At the r2SCAN level, the (101) surface of Ca2BeSb2 (space group I-42d) shows a surface energy γ of 0.7 J/m².
At the r2SCAN level, the (2 1 0) face of magnesium zinc beryllium sulfide MgZn₂Be₃S₆ (space group Pna2₁) shows a surface energy γ of 0.6 J/m².
According to r2SCAN, the (1 1 0) face of thortveitite-type scandium pyrosilicate has a surface energy γ of 1.0 J/m².
According to r2SCAN, the (1 0 0) face of C15 LaNi₂ (space group Fd-3m) (treated as non-magnetic) has a surface energy γ of 1.1 J/m².
According to r2SCAN, the (1 1 1) face of thorium zirconium oxide ThZrO₄ (space group Fd-3m) has a surface energy γ of 0.8 J/m².
According to r2SCAN+rVV10, the (0001) face of Ca1 Ga1 Ge1 Te2 Y1 (space group R-3m) has a surface energy γ of 0.1 J/m².
According to r2SCAN, the (3 1 6) face of Al1 As12 In14 Sb3 (space group I-4) has a surface energy γ of 0.6 J/m².
At the r2SCAN level, the (1 0 1) face of nickel platinum silicide NiPt₂Si₆ (space group Immm) (treated as non-magnetic) shows a surface energy γ of 0.9 J/m².
At the r2SCAN+U+rVV10 level, the (1 0 0) face of cupric chromate (space group P-1) shows a surface energy γ of 0.3 J/m².
At the r2SCAN level, the (10-11) face of zirconium tin carbide MAX phase shows a surface energy γ of 1.8 J/m².
According to r2SCAN, the (1 0 0) face of gadolinium gallium oxide Gd₃GaO (space group Pm-3m) has a surface energy γ of 1.0 J/m².
According to r2SCAN, the (0 0 1) face of Sc-Mo compound ScMo₃ (space group P4/nmm) has a surface energy γ of 0.8 J/m².
According to r2SCAN, the (0 0 1) face of tungsten silicide W₃Si (space group P4/nmm) has a surface energy γ of 2.3 J/m².
At the r2SCAN level, the (1 0 1) face of Ca4 Ga6 O14 (space group Fmm2) shows a surface energy γ of 1.1 J/m².
According to r2SCAN+rVV10, the (2 0 -3) face of niobium(V) oxytriiodide (space group C2) has a surface energy γ of 0.2 J/m².
According to r2SCAN+U+rVV10, the (0001) surface of RbGd2CuO4 (space group P-3m1) has a surface energy γ of 0.7 J/m².